With r2SCAN-D4/SMD//B3LYP-D4 with no outer waters, we obtain for the aqueous-phase ligand exchange between [Ti(OH)₄(H₂O)₂] and C₇H₆O₂ yielding [Ti(C₇H₅O₂)(OH)₃(H₂O)₂] + H₂O (ligand, in any protonation state: benzoate) (remark: not checked against measurements, and ωB97M-V/SMD's mean absolute error on binding constants is 8.1 log units) a log K value for the reaction at 25 °C of 5.6.
Calculations on the aqueous equilibrium [WO2Cl(OH)(H2O)2] + Cl⁻ + H⁺ ⇌ [WO2Cl2(H2O)2] + H2O with r2SCAN-D4/SMD//B3LYP-D4 with 12 explicit outer waters (remark: not checked against measurements, and ωB97M-V/SMD's mean absolute error on binding constants is 1.8 log units) yield a log K value for the reaction at 25 °C of -9.9.